First-principles data

## InGaZnO₄ in the amorphous state, O atom (bonded to 2 In and 1 Zn; 2.91 Å from the defect) at an O vacancy holding two H (charge +2; as one H on metal and a hydroxyl; the missing O was bonded to 3 In and 1 Zn; nearest metals In at 2.0 Å, In at 2.3 Å, In at 2.4 Å, Zn at 2.4 Å and Zn at 3.0 Å)
r2SCAN results
remark: not checked against measurements; a learned potential made the glass; without the cell's charged background, about 0.2 eV higher per unit of positive charge; with the core hole its sign may differ
O 1s binding energy shift in the initial-state approximation, relative to the O mean in the pristine film: -0.37 eV
O 1s binding energy shift without final-state effects, relative to the same atom in the absence of the defect: 0.24 eV

## α-quartz SiO2 [P3221], C on O's site next to interstitial Cu, charge 0, spin 1/2, about C1 symmetry, nucleus: Cu with 1 C at 1.82 Å and 1 O at 1.94 Å, part of the defect, 1.82 Å from the atom with the most spin
HSE06 results
remark: transition-metal guests' couplings missed their lab check; much of the isotropic part may be the PAW potential's error; the orbital term is left out, and may be large
copper-63 hyperfine interaction along the principal axis of weakest coupling: -96.5 MHz
principal value of A(⁶³Cu) with the second-largest magnitude: -139 MHz
⁶³Cu principal hyperfine coupling constant (largest in magnitude): -279 MHz
core-electron part A_1c of the ⁶³Cu contact hyperfine coupling: -28.9 MHz